Simulation summary

With DFT (r2SCAN), we obtain for a neutral O vacancy (site 7 of 8) in ζ-V2O5 (C2/m) (42-atom cell, O-rich) a ΔEf of 1.82 eV.

Calculations on a neutral aluminum antisite on the arsenic site (Al(As)) (site 3 of 7) in rhombohedral InGa3Al3As7 (R3m) (42-atom cell, from the pure elements) with AM05 (remark: doubtful: it includes the strain energy of another functional's geometry) yield a ΔEf of 2.75 eV.

Calculations on a neutral gallium-site vacancy (V(Ga)) (site 5 of 7) in monoclinic Ga7P2As5 (Cm) (28-atom cell, from the pure elements) with rMS-RPBEl (remark: doubtful: it includes the strain energy of another functional's geometry) yield a ΔEf of 3.29 eV.

Calculations on a neutral H interstitial in Ca2SnBiO6 (R3) (30-atom cell, from the pure elements) with AM05 (remark: doubtful: it includes the strain energy of another functional's geometry) yield a ΔEf of 1.18 eV.

Calculations on a neutral tantalum antisite on the rhodium site (Ta(Rh)) in tetragonal TaV5Rh2 (P-4m2) (32-atom cell, from the pure elements) with DFT (PBEsol) yield a ΔEf of 1.64 eV.

With PET-MAD-S 1.6 (machine-learned potential), we obtain for a neutral iridium-site vacancy (V(Ir)) (site 2 of 3) in orthorhombic TaIr5 (Cmmm) (36-atom cell, Ta-rich) a ΔEf of 1.66 eV.

Calculations on a neutral indium-site vacancy (V(In)) (site 3 of 4) in triclinic In4Ga2As3Sb3 (P1) (36-atom cell, from the pure elements) with r2SCAN+D3(BJ)+SOC (remark: doubtful: it includes the strain energy of another functional's geometry) yield a ΔEf of 3.30 eV.

With DFT (PBEsol), we obtain for a neutral gallium antisite on the phosphorus site (Ga(P)) (site 4 of 7) in monoclinic Ga5Al2P7 (Cm) (42-atom cell, from the pure elements) a ΔEf of 2.94 eV.

Calculations on a neutral niobium antisite on the tellurium site (Nb(Te)) in rhombohedral Rb3NbSe3Te (R3m) (32-atom cell, from the pure elements) with DFT (PBEsol) yield a ΔEf of 7.54 eV.

With DFT (PBEsol), we obtain for a neutral barium-site vacancy (V(Ba)) (14-fold site) in hexagonal Ba3In5 (P6_3/mmc) (32-atom cell, Ba-rich) a ΔEf of 2.14 eV.

With DFT (LDA), we obtain for a neutral copper antisite on the zinc site (Cu(Zn)) in trigonal Mg3Cu2Zn2P4 (P-3m1) (33-atom cell, from the pure elements) (remark: doubtful: it includes the strain energy of another functional's geometry) a ΔEf of 0.03 eV.

Calculations on a neutral titanium antisite on the zirconium site (Ti(Zr)) in rhombohedral TiZrCN (R3m) (28-atom cell, from the pure elements) with DFT (r2SCAN) yield a ΔEf of 0.16 eV.

Calculations on a neutral P vacancy (site 3 of 4) in Al7P4As2Sb (R3m) (56-atom cell, from the pure elements) with PET-OMat-S (machine-learned potential) yield a ΔEf of 3.90 eV.

Calculations on a neutral tantalum-site vacancy (V(Ta)) (12-fold site) in cubic Ta7Ir (Pm-3) (32-atom cell, Ta-rich) with r2SCAN+SOC yield a ΔEf of 3.40 eV.

Calculations on a neutral vanadium-site vacancy (v(V)) (4-fold site) in orthorhombic V4C3 (Cmmm) (28-atom cell, C-rich) with PET-OMat-S (machine-learned potential) yield a ΔEf of 2.74 eV.

With hybrid DFT (HSE06), we obtain for a neutral N interstitial in YPt2Al3 (P-3m1) (54-atom cell, from the pure elements) (remark: doubtful: it includes the strain energy of another functional's geometry) a ΔEf of -1.13 eV.

Calculations on a neutral Ge-on-Se antisite (site 3 of 5) in Ge7SSe5Te (Cm) (42-atom cell, from the pure elements) with DFT (PBEsol) yield a ΔEf of 1.60 eV.

Calculations on a neutral germanium-site vacancy (V(Ge)) (5-fold site) in tetragonal SrZn4Ge3 (P4/mmm) (32-atom cell, from the pure elements) with r2SCAN+SOC (remark: doubtful: it includes the strain energy of another functional's geometry) yield a ΔEf of 1.11 eV.

With r2SCAN+D3(BJ)-ATM, we obtain for a neutral sulfur antisite on the tellurium site (S(Te)) in trigonal HgZn2S2Te (P3m1) (24-atom cell, from the pure elements) a ΔEf of -0.96 eV.

Calculations on a neutral Na-on-Ag antisite in NaAgIn2Te4 (I-4) (32-atom cell, from the pure elements) with DFT (LDA) (remark: doubtful: it includes the strain energy of another functional's geometry) yield a ΔEf of -1.45 eV.

Calculations on a neutral carbon-site vacancy (V(C)) (site 1 of 3) in monoclinic CrTi3C3N (Cm) (32-atom cell, from the pure elements) with hybrid DFT (HSE06) (remark: doubtful: it includes the strain energy of another functional's geometry) yield a ΔEf of 1.48 eV.

With r2SCAN+D3(BJ), we obtain for neutral interstitial hydrogen (H(i)) in monoclinic Sr6AgIn (C2/m) (32-atom cell, from the pure elements) a ΔEf of -0.82 eV.

With r2SCAN+SOC, we obtain for a neutral cadmium antisite on the mercury site (Cd(Hg)) (site 2 of 2) in monoclinic CdHg2Zn3Te6 (Cm) (36-atom cell, from the pure elements) (remark: doubtful: it includes the strain energy of another functional's geometry) a ΔEf of -0.66 eV.

With DFT (r2SCAN), we obtain for a neutral tantalum antisite on the iron site (Ta(Fe)) in orthorhombic TaFeAs (Pnma) (24-atom cell, from the pure elements) a ΔEf of 1.57 eV.